First-principles data

| compound | symmetry | functional | remark | magnetic moment per atom [Bohr magnetons per atom] |
|---|---|---|---|---|
| Cs<sub>2</sub>MgO<sub>4</sub>Si | Cmc2<sub>1</sub> | PBE | - | 0.00 |
| AlK<sub>2</sub>LiP<sub>2</sub> | Ibam | HSEsol | - | 0.00 |
| SrCa4O5 | R-3m | r2SCAN+U | - | 0.00 |
| NaNi<sub>3</sub>O<sub>6</sub> | Cm | r2SCAN+rVV10 | the magnetic order is undecided | 0.00 |
| CoFe2S4 | Pban | r²SCAN | - | 0.00 |
| Br<sub>5</sub>Rb | I4/mmm | r2SCAN+rVV10 | - | 0.00 |
| CrTiS2 | P-3m1 | PBE | - | 0.00 |
| Li7In3O8 | P-3m1 | r²SCAN | - | 0.00 |
| KH3PO4Cl | P3 | r2SCAN+rVV10 | - | 0.00 |
| AgFeMnO<sub>4</sub> | P2/c | r2SCAN+U | - | 0.00 |
| Se<sub>2</sub>W | P3m1 | PBE | - | 0.00 |
| Ba5Sb4 | Cmce | r2SCAN+rVV10 | - | 0.00 |